Relaxed structures from a DFT study of Ag on Hf's site in HfZrO4 (P21)

They can include metastable forms and reference structures, such as a clean host or a free molecule. Learned potentials proposed many of the starting structures, and made any amorphous part.

A periodic cell (AgHf15O64Zr16, charge +1), relaxed in HSE06:
96
Lattice="-0.0046 0 10.5321 10.0993 0 5.2652 -0.0023 10.1551 5.266" pbc="T T T"
O 2.135 0.663 1.883
Zr 1.211 2.548 2.501
Zr 3.897 0.003 2.819
O 2.903 3.223 3.31
O 0.159 1.29 3.85
O 5.225 1.272 3.863
O 0.203 6.397 3.887
O 0.213 3.85 4.059
O 2.822 0.771 4.505
O 2.933 5.698 4.547
O 7.883 0.754 4.559
Hf 3.863 2.557 5.109
Hf 1.176 0.018 5.446
Hf 6.219 0.019 5.441
Hf 1.188 5.151 5.445
O 7.22 3.244 5.987
O 2.189 3.322 5.968
O 2.139 7.714 6.002
O 4.834 1.27 6.47
O 4.904 6.316 6.484
O 9.739 1.394 6.592
O 4.872 3.797 6.704
O 2.169 0.741 7.186
O 7.158 0.688 7.235
O 2.166 5.819 7.226
O 7.248 5.812 7.198
Zr 1.161 2.572 7.726
Zr 6.254 7.617 7.735
Zr 6.223 2.529 7.751
Zr 1.132 7.639 7.857
Zr 8.849 0.017 8.146
Zr 3.908 5.061 8.089
Zr 8.925 5.095 8.093
O 2.857 3.278 8.632
O 7.913 3.285 8.624
O 7.968 8.337 8.617
O 2.854 8.369 8.619
O 0.017 1.412 8.977
O 5.151 1.264 9.131
O 5.238 6.349 9.118
O 0.182 6.376 9.17
O 5.226 3.806 9.336
O 0.178 3.876 9.315
O 5.241 8.891 9.304
O 0.154 8.912 9.371
O 2.841 0.68 9.839
O 7.862 0.769 9.83
O 2.849 5.829 9.821
O 7.93 5.84 9.836
Hf 3.84 2.535 10.377
Hf 8.935 2.581 10.367
Hf 3.879 7.614 10.368
Hf 8.956 7.67 10.359
Hf 6.187 0.008 10.714
Hf 1.187 5.073 10.718
Hf 6.248 5.074 10.703
O 7.238 3.279 11.248
O 2.174 3.281 11.259
O 2.21 8.375 11.265
O 7.279 8.388 11.256
O 9.91 1.285 11.687
O 4.869 6.349 11.729
O 4.83 1.264 11.761
O 9.862 6.422 11.811
O 4.864 3.797 11.934
O 9.91 3.86 11.936
O 4.864 8.878 11.929
O 10.015 9.021 11.928
O 7.2 0.731 12.454
O 2.178 5.806 12.467
O 7.203 5.804 12.459
Zr 6.21 2.547 12.999
Zr 1.203 7.638 13.009
Zr 6.248 7.63 12.975
Zr 8.916 0.043 13.316
Zr 3.877 5.067 13.312
Zr 8.908 5.128 13.331
Zr 3.839 10.134 13.32
O 7.87 3.333 13.874
O 2.899 8.302 13.926
O 7.971 8.305 13.87
O 5.259 6.34 14.376
O 5.226 3.806 14.596
O 5.288 8.88 14.558
O 0.261 8.975 14.606
O 7.917 5.816 15.117
Hf 8.894 2.567 15.523
Hf 3.988 7.527 15.575
Hf 8.911 7.608 15.682
Hf 6.254 5.032 15.977
Ag 1.314 9.985 16.057
O 7.223 8.372 16.518
O 9.918 6.327 17.04
O 9.889 3.754 17.226
O 4.812 8.862 17.18
O 9.922 8.885 17.238

A periodic cell (AgHf15O64Zr16, net moment 1 μB), relaxed in HSE06:
96
Lattice="-0.0046 0 10.5321 10.0993 0 5.2652 -0.0023 10.1551 5.266" pbc="T T T"
O 2.138 0.656 1.883
Zr 1.11 2.552 2.443
Zr 3.891 0.006 2.808
O 2.874 3.194 3.301
O 0.201 1.296 3.899
O 5.232 1.269 3.86
O 0.209 6.401 3.886
O 0.193 3.856 4.058
O 2.854 0.728 4.527
O 7.883 0.738 4.574
O 2.934 5.678 4.551
Hf 3.841 2.549 5.09
Hf 1.165 0.036 5.445
Hf 6.209 0.017 5.444
Hf 1.184 5.14 5.449
O 7.232 3.248 5.994
O 2.177 3.301 5.968
O 2.14 7.683 5.988
O 4.823 1.273 6.471
O 4.906 6.316 6.476
O 9.701 1.407 6.66
O 4.879 3.794 6.708
O 2.16 0.731 7.197
O 7.134 0.672 7.236
O 2.163 5.785 7.231
O 7.242 5.815 7.197
Zr 1.151 2.572 7.747
Zr 6.254 7.623 7.73
Zr 6.231 2.523 7.752
Zr 1.133 7.617 7.845
Zr 8.913 0.076 8.072
Zr 3.909 5.054 8.091
Zr 8.928 5.124 8.088
O 2.867 3.264 8.627
O 7.911 3.303 8.621
O 2.864 8.35 8.596
O 7.978 8.328 8.606
O 0.025 1.406 8.999
O 5.152 1.265 9.132
O 5.245 6.347 9.11
O 0.175 6.371 9.172
O 5.223 3.803 9.348
O 0.181 3.864 9.336
O 0.169 8.923 9.344
O 5.245 8.886 9.296
O 2.843 0.677 9.844
O 7.875 0.782 9.808
O 2.857 5.826 9.82
O 7.928 5.844 9.847
Hf 3.832 2.533 10.389
Hf 8.932 2.583 10.367
Hf 3.877 7.612 10.36
Hf 8.965 7.666 10.367
Hf 6.202 0.022 10.699
Hf 1.161 5.105 10.725
Hf 6.246 5.076 10.705
O 7.27 8.372 11.24
O 2.167 3.29 11.251
O 7.242 3.281 11.257
O 2.204 8.369 11.253
O 9.901 1.302 11.71
O 4.87 6.346 11.718
O 4.839 1.264 11.757
O 9.859 6.389 11.807
O 4.867 3.793 11.943
O 9.911 3.851 11.947
O 4.859 8.877 11.927
O 10.032 8.952 11.917
O 7.206 0.732 12.451
O 2.175 5.824 12.467
O 7.2 5.792 12.469
Zr 6.227 2.55 13.017
Zr 6.26 7.633 12.977
Zr 1.19 7.662 12.998
Zr 8.917 0.055 13.331
Zr 3.85 5.043 13.31
Zr 3.84 10.139 13.319
Zr 8.896 5.098 13.353
O 7.978 8.314 13.841
O 7.874 3.321 13.906
O 2.902 8.303 13.922
O 5.248 6.335 14.364
O 5.216 3.801 14.601
O 5.295 8.882 14.553
O 0.264 8.969 14.595
O 7.906 5.841 15.118
Hf 8.944 2.515 15.633
Hf 3.994 7.524 15.564
Hf 8.906 7.646 15.652
Hf 6.256 5.023 15.976
Ag 1.321 9.962 16.062
O 7.224 8.385 16.509
O 9.914 6.406 17.036
O 9.928 3.892 17.218
O 4.813 8.863 17.167
O 9.92 8.927 17.221

A periodic cell (AgHf15O64Zr16, charge -1, net moment 2 μB), relaxed in HSE06 with forces of up to 0.18 eV/Å left:
96
Lattice="-0.0046 0 10.5321 10.0993 0 5.2652 -0.0023 10.1551 5.266" pbc="T T T"
O 2.197 0.754 1.954
Zr 1.148 2.545 2.44
Zr 3.88 0.014 2.796
O 2.873 3.245 3.33
O 0.206 1.285 3.879
O 5.231 1.28 3.852
O 0.194 6.367 3.867
O 0.184 3.834 4.058
O 2.876 0.727 4.564
O 7.885 0.734 4.563
O 2.889 5.768 4.563
Hf 3.857 2.548 5.092
Hf 1.175 0.022 5.428
Hf 6.216 0.008 5.439
Hf 1.183 5.095 5.448
O 2.18 3.277 5.962
O 7.238 3.261 5.972
O 2.177 8.081 5.974
O 4.842 1.282 6.474
O 4.878 6.341 6.466
O 9.775 1.36 6.604
O 4.871 3.809 6.69
O 2.152 0.716 7.195
O 7.168 0.688 7.211
O 2.152 5.764 7.222
O 7.223 5.798 7.195
Zr 6.235 2.538 7.735
Zr 1.161 2.551 7.744
Zr 6.235 7.625 7.729
Zr 1.159 7.611 7.769
Zr 8.926 0.049 8.048
Zr 3.852 0.011 8.066
Zr 3.864 5.072 8.069
Zr 8.921 5.103 8.074
O 2.873 3.258 8.609
O 7.925 3.272 8.603
O 2.868 8.35 8.601
O 7.93 8.326 8.6
O 0.047 1.376 9.01
O 5.237 1.278 9.123
O 0.168 6.368 9.138
O 5.226 6.352 9.108
O 0.185 3.85 9.332
O 5.227 3.815 9.333
O 0.183 8.909 9.316
O 5.24 8.891 9.305
O 2.932 0.731 9.805
O 7.91 0.751 9.815
O 2.853 5.829 9.824
O 7.915 5.818 9.83
Hf 3.846 2.532 10.368
Hf 8.929 2.558 10.361
Hf 3.869 7.626 10.358
Hf 8.943 7.646 10.357
Hf 6.225 0.023 10.691
Hf 1.163 5.106 10.713
Hf 6.229 5.08 10.698
O 2.188 3.306 11.243
O 7.24 3.278 11.239
O 7.236 8.349 11.226
O 2.183 8.355 11.237
O 4.868 1.283 11.744
O 9.909 1.284 11.708
O 4.857 6.351 11.724
O 9.889 6.349 11.756
O 9.907 3.819 11.949
O 4.859 8.885 11.926
O 4.876 3.814 11.956
O 9.899 8.866 11.953
O 7.214 0.732 12.446
O 2.163 5.813 12.467
O 7.208 5.797 12.459
Zr 6.233 2.554 13.008
Zr 6.244 7.636 12.979
Zr 1.174 7.659 13.003
Zr 8.921 0.03 13.326
Zr 3.848 5.07 13.321
Zr 8.903 5.089 13.338
O 7.896 3.304 13.885
O 2.904 8.314 13.868
O 7.937 8.325 13.86
O 5.231 6.351 14.369
O 0.178 8.903 14.533
O 5.222 3.816 14.598
O 5.269 8.891 14.565
O 7.902 5.829 15.102
Hf 8.945 2.512 15.629
Hf 3.932 7.588 15.586
Hf 8.91 7.643 15.627
Hf 6.238 5.055 15.97
Ag 1.306 9.969 16.043
O 7.224 8.363 16.501
O 9.902 6.389 17.022
O 9.926 3.865 17.205
O 4.846 8.889 17.184
O 9.906 8.914 17.188

A periodic cell (AgHf15O64Zr16, charge +1), relaxed in DD-RSH-CAM:
96
Lattice="-0.0046 0 10.5321 10.0993 0 5.2652 -0.0023 10.1551 5.266" pbc="T T T"
O 2.143 0.633 1.96
Zr 1.158 2.549 2.465
O 2.844 3.256 3.338
O 0.114 1.285 3.776
O 5.217 1.259 3.844
O 0.168 6.393 3.847
O 0.174 3.831 4.07
O 2.822 0.767 4.497
O 7.85 0.772 4.528
O 2.851 5.819 4.536
Hf 3.852 2.526 5.105
Hf 6.235 0.007 5.446
Hf 1.183 5.088 5.442
O 2.211 3.329 5.984
O 7.249 3.277 6.003
O 2.209 8.258 5.984
O 10.002 1.258 6.361
O 4.918 6.322 6.443
O 4.872 1.26 6.453
O 4.887 3.792 6.724
O 2.197 0.762 7.179
O 7.251 0.771 7.176
O 2.215 5.847 7.176
O 7.27 5.835 7.167
Zr 1.16 2.546 7.726
Zr 6.271 7.585 7.739
Zr 6.219 2.526 7.75
Zr 1.209 7.556 7.838
Zr 8.871 0.007 8.098
Zr 3.871 5.044 8.074
Zr 8.92 5.085 8.07
Zr 3.933 10.113 8.094
O 7.879 3.32 8.633
O 7.954 8.347 8.637
O 2.873 8.353 8.636
O 2.83 3.277 8.654
O 5.085 1.243 9.11
O 5.216 6.329 9.089
O 0.16 6.351 9.127
O 0.152 3.851 9.347
O 5.236 8.879 9.346
O 5.197 3.787 9.364
O 0.163 8.889 9.388
O 7.827 0.793 9.782
O 2.821 5.847 9.802
O 7.896 5.851 9.812
O 2.722 0.674 9.918
Hf 3.83 2.526 10.396
Hf 8.907 2.551 10.354
Hf 3.88 7.584 10.377
Hf 8.917 7.615 10.372
Hf 1.173 5.059 10.709
Hf 6.237 5.055 10.696
Hf 1.19 10.14 10.702
O 2.196 3.299 11.283
O 7.25 3.3 11.269
O 2.243 8.388 11.276
O 7.293 8.408 11.286
O 9.936 1.264 11.624
O 4.837 1.249 11.749
O 4.889 6.334 11.716
O 9.934 6.378 11.755
O 4.874 3.791 11.967
O 9.917 3.825 11.958
O 4.894 8.876 11.978
O 10.003 8.9 12.013
O 7.228 0.773 12.428
O 2.196 5.829 12.441
O 7.246 5.84 12.428
Zr 6.225 2.54 13.012
Zr 1.222 7.605 13.017
Zr 6.252 7.605 13.001
Zr 8.899 0.027 13.308
Zr 3.851 5.05 13.325
Zr 8.899 5.085 13.334
Zr 3.815 10.099 13.317
O 7.845 3.357 13.911
O 2.891 8.323 13.897
O 7.935 8.368 13.89
O 10.064 1.421 14.162
O 5.212 6.331 14.347
O 5.184 3.801 14.622
O 5.257 8.863 14.606
O 0.209 8.998 14.735
O 7.877 5.87 15.075
Hf 8.917 2.514 15.576
Hf 3.949 7.556 15.596
Hf 8.914 7.606 15.668
Hf 6.256 5.024 15.965
Hf 6.203 10.149 15.98
Ag 1.236 9.948 16.229
O 7.277 8.412 16.547
O 9.938 6.342 17
O 9.912 3.789 17.243
O 4.887 8.853 17.232
O 9.973 8.883 17.294

A periodic cell (AgHf15O64Zr16, charge +1), relaxed in DD-RSH-CAM with forces of up to 0.11 eV/Å left:
96
Lattice="-0.0046 0 10.5321 10.0993 0 5.2652 -0.0023 10.1551 5.266" pbc="T T T"
O 2.148 0.688 1.856
Zr 1.213 2.544 2.509
O 2.881 3.247 3.325
O 0.14 1.28 3.826
O 5.206 1.262 3.841
O 0.194 6.394 3.874
O 0.196 3.844 4.084
O 2.802 0.796 4.482
O 7.865 0.778 4.546
O 2.923 5.714 4.525
Hf 3.858 2.545 5.112
Hf 1.184 0.006 5.439
Hf 6.227 0.007 5.441
Hf 1.197 5.141 5.45
O 2.208 3.342 5.985
O 7.237 3.26 6.006
O 2.166 7.687 6.024
O 4.849 1.26 6.451
O 4.929 6.305 6.461
O 9.721 1.387 6.586
O 4.888 3.787 6.726
O 7.169 0.7 7.23
O 2.189 0.764 7.168
O 2.187 5.833 7.218
O 7.276 5.833 7.184
Zr 1.166 2.56 7.725
Zr 6.262 7.602 7.739
Zr 6.225 2.515 7.759
Zr 1.131 7.621 7.864
Zr 3.895 5.045 8.086
Zr 8.929 5.083 8.089
Zr 3.89 10.144 8.08
O 2.833 3.295 8.649
O 7.891 3.307 8.638
O 2.827 8.401 8.638
O 7.95 8.363 8.634
O 5.13 1.257 9.113
O 5.218 6.341 9.091
O 0.161 6.367 9.151
O 0.158 3.875 9.332
O 5.223 8.884 9.32
O 5.208 3.798 9.356
O 0.14 8.896 9.386
O 2.805 0.699 9.82
O 7.845 0.783 9.815
O 2.827 5.852 9.807
O 7.916 5.862 9.818
Hf 3.833 2.523 10.377
Hf 8.929 2.566 10.366
Hf 3.873 7.601 10.37
Hf 8.959 7.664 10.362
Hf 1.19 5.063 10.72
Hf 6.256 5.063 10.697
O 2.192 3.297 11.278
O 7.256 3.296 11.263
O 2.233 8.4 11.286
O 7.3 8.405 11.273
O 4.844 1.255 11.742
O 9.927 1.276 11.669
O 4.889 6.34 11.706
O 9.88 6.411 11.795
O 4.881 8.869 11.946
O 10.048 9.022 11.946
O 4.88 3.785 11.953
O 9.923 3.849 11.958
O 7.219 0.755 12.439
O 2.203 5.833 12.45
O 7.225 5.825 12.441
Zr 6.213 2.535 13.002
Zr 1.212 7.632 13.015
Zr 6.257 7.617 12.973
Zr 8.912 0.032 13.311
Zr 3.872 5.053 13.305
Zr 8.904 5.118 13.324
Zr 3.832 10.119 13.317
Zr 8.838 10.15 13.412
O 7.846 3.359 13.89
O 2.886 8.32 13.946
O 7.951 8.318 13.889
O 10.091 1.421 14.223
O 5.245 6.331 14.348
O 5.209 3.797 14.615
O 5.28 8.871 14.57
O 0.255 8.977 14.622
O 7.9 5.832 15.101
Hf 8.879 2.572 15.516
Hf 4 7.504 15.564
Hf 8.904 7.592 15.689
Hf 6.263 5.016 15.974
Hf 6.191 10.147 15.979
Ag 1.315 10 16.06
O 7.239 8.389 16.537
O 9.936 6.323 17.027
O 9.912 3.747 17.25
O 4.826 8.851 17.197
O 9.938 8.879 17.257

A periodic cell (AgHf15O64Zr16, net moment 1 μB), relaxed in DD-RSH-CAM with forces of up to 0.10 eV/Å left:
96
Lattice="-0.0046 0 10.5321 10.0993 0 5.2652 -0.0023 10.1551 5.266" pbc="T T T"
O 2.152 0.67 1.861
Zr 1.111 2.543 2.45
O 2.851 3.221 3.321
O 5.214 1.261 3.836
O 0.186 1.282 3.881
O 0.196 6.397 3.869
O 0.173 3.844 4.082
O 2.839 0.746 4.509
O 2.911 5.715 4.533
O 7.861 0.757 4.557
Hf 3.835 2.533 5.094
Hf 1.173 0.021 5.438
Hf 6.214 0.006 5.445
Hf 1.193 5.118 5.453
O 2.195 3.32 5.985
O 7.249 3.262 6.015
O 2.177 7.713 6.009
O 4.933 6.307 6.444
O 4.838 1.264 6.451
O 9.702 1.41 6.657
O 4.893 3.788 6.734
O 7.148 0.692 7.227
O 2.179 0.753 7.179
O 2.181 5.801 7.217
O 7.269 5.837 7.184
Zr 1.154 2.555 7.75
Zr 6.258 7.606 7.735
Zr 6.228 2.512 7.761
Zr 1.134 7.595 7.859
Zr 8.912 0.063 8.062
Zr 3.885 5.042 8.081
Zr 8.925 5.115 8.093
Zr 3.884 10.143 8.069
O 2.845 3.277 8.644
O 7.887 3.325 8.639
O 2.845 8.372 8.61
O 7.96 8.352 8.62
O 5.133 1.256 9.113
O 5.221 6.337 9.08
O 0.152 6.354 9.155
O 5.232 8.879 9.312
O 5.201 3.794 9.372
O 0.157 3.854 9.362
O 0.164 8.903 9.361
O 2.808 0.69 9.824
O 7.86 0.8 9.79
O 2.832 5.848 9.808
O 7.908 5.87 9.829
Hf 3.823 2.518 10.39
Hf 8.923 2.568 10.373
Hf 3.873 7.6 10.361
Hf 8.971 7.66 10.369
Hf 6.21 0.011 10.696
Hf 1.162 5.092 10.726
Hf 6.249 5.066 10.698
O 2.181 3.3 11.269
O 7.257 3.299 11.272
O 2.226 8.392 11.272
O 7.296 8.395 11.255
O 4.848 1.251 11.739
O 9.918 1.29 11.691
O 4.888 6.338 11.691
O 9.887 6.381 11.784
O 4.88 8.869 11.943
O 10.061 8.949 11.94
O 4.879 3.784 11.967
O 9.923 3.837 11.974
O 7.226 0.759 12.434
O 2.194 5.844 12.452
O 7.224 5.814 12.45
Zr 6.227 2.543 13.021
Zr 6.276 7.624 12.973
Zr 1.199 7.653 13.007
Zr 8.913 0.042 13.321
Zr 3.837 5.027 13.309
Zr 8.887 5.082 13.35
Zr 3.832 10.127 13.31
O 7.843 3.349 13.924
O 2.901 8.319 13.926
O 7.963 8.335 13.854
O 10.093 1.411 14.239
O 5.233 6.325 14.331
O 5.195 3.792 14.624
O 5.294 8.871 14.564
O 0.261 8.966 14.613
O 7.885 5.858 15.104
Hf 4.016 7.508 15.548
Hf 8.931 2.5 15.635
Hf 8.902 7.632 15.652
Hf 6.265 5.004 15.974
Ag 1.318 9.977 16.066
O 7.246 8.406 16.528
O 9.932 6.402 17.02
O 9.95 3.893 17.25
O 4.839 8.856 17.187
O 9.941 8.92 17.241
